Calculated properties

At the HSE06 level, neutral Zn on the Cd site in orthorhombic ordered Cd₀.₂₅Zn₀.₇₅Se (#25) (32-atom cell, from the pure elements) (remark: doubtful: it includes the strain energy of another functional's geometry) shows a formation energy of -0.31 eV.